Computed values

crystal	case	method	ionisation energy [eV]
CdI₂ (cadmium(II) iodide)	two-dimensional (2D) nanosheet, bilayer, one layer rotated by 180°, I over deeper-lying I	r²SCAN	6.58